orthorhombic NiSi2P3 (Imm2, no. 44), (010) surface plane, 11.1 Å film; optB86b-vdW; D(E) averaged from about 0.2 eV below to about 0.2 eV above EF 0.434 states/eV per atom
hexagonal BaPtSb (P-6m2, no. 187); GGA-PBE; D(E) averaged from about 0.2 eV below to about 0.2 eV above EF 0.647 states/eV per atom
tetragonal Ca2CuO2Cl2 (I4/mmm, no. 139), (100) surface plane, 9.6 Å film; r²SCAN; D(E) averaged from about 0.2 eV below to about 0.2 eV above EF 0.155 states/eV per atom
K, (0001) slab, about 8 Å thick, with Rb for the outermost K; PBE+D3(BJ); D(E) averaged from about 0.2 eV below to about 0.2 eV above EF 0.779 states/eV per atom
orthorhombic TiCoSi (Pnma, no. 62), (010) surface plane, 3.7 Å film; GGA-PBEsol; D(E) averaged from about 0.2 eV below to about 0.2 eV above EF 0.894 states/eV per atom
V, (110) slab, about 11 Å thick; GGA-PBE; D(E) averaged from about 0.2 eV below to about 0.2 eV above EF 1.714 states/eV per atom
ZrSnSe4 (P2/m); r2SCAN+D3(BJ)+SOC; D(E) averaged from about 0.2 eV below to about 0.2 eV above EF 0.169 states/eV per atom
tetragonal LaRhGe3 (I4mm, no. 107), (100) surface plane, 6.6 Å film; r2SCAN+rVV10; D(E) averaged from about 0.2 eV below to about 0.2 eV above EF 0.338 states/eV per atom
cubic AuSn2 (Fm-3m, no. 225), (111) surface plane, 3.9 Å film; GGA-PBEsol; D(E) averaged from about 0.2 eV below to about 0.2 eV above EF 0.568 states/eV per atom
LiNiP, (100) slab, about 8 Å thick (on the ordered crystal's own axes); GGA-PBE; D(E) averaged from about 0.2 eV below to about 0.2 eV above EF 0.591 states/eV per atom
tetragonal TiMoC (I-4m2, no. 119), (100) surface plane, 6.3 Å film; GGA-PBEsol; D(E) averaged from about 0.2 eV below to about 0.2 eV above EF 0.784 states/eV per atom
NbN, (10-10) slab, about 8 Å thick; GGA-PBE; D(E) averaged from about 0.2 eV below to about 0.2 eV above EF 0.468 states/eV per atom
Bi2Te3-type In2Te3, freestanding sheet, 1 layer; PBE+D3(BJ); D(E) averaged from about 0.2 eV below to about 0.2 eV above EF 0.389 states/eV per atom
rhombohedral ordered MnS0.5Te0.5 (R3m, no. 160); GGA-PBEsol; D(E) averaged from about 0.2 eV below to about 0.2 eV above EF 0.501 states/eV per atom; mean magnitude of the group velocity on the Fermi surface 1.713 10⁵ m/s; electron spin polarization in an energy window around EF -49.42 %; largest local spin magnetic moment μ_spin 4.680 μ_B
NbMo2 (Fmmm), (100) surface, 4.8 Å film; r²SCAN; D(E) averaged from about 0.2 eV below to about 0.2 eV above EF 1.360 states/eV per atom
rhombohedral Hf2CN (R-3m, no. 166), (11-20) surface plane, 9.7 Å film; r²SCAN; D(E) averaged from about 0.2 eV below to about 0.2 eV above EF 0.350 states/eV per atom